Ga2In3P3As2 (Imm2) by DFT (LDA) -> CBM effective mass 0.03 m₀
ordered Si2.5Ge0.5N4 (Pm), +1.5% strain applied along the [100] axis by DFT-PBEsol (remark: doubtful) -> CBM effective mass 0.46 m₀
GeSiO4 (P21212) by r²SCAN+rVV10 -> CBM effective mass 0.35 m₀
SnGe4SeTe4 (Cm) by DFT (LDA) (remark: doubtful) -> CBM effective mass 0.32 m₀
TaAlPb2O6 (Fm-3m) by DFT-PBEsol -> CBM effective mass 0.26 m₀
NiI2, two-dimensional structure by WC (remark: doubtful) -> CBM effective mass 0.95 m₀
Ga2AlAs3 (Imm2), +2% biaxial strain in the (001) plane by DFT-PBEsol -> CBM effective mass 0.05 m₀
WMoSe3Te (P3m1), -2.4% uniaxial strain along [0001] by PBE+D3(BJ) -> CBM effective mass 0.47 m₀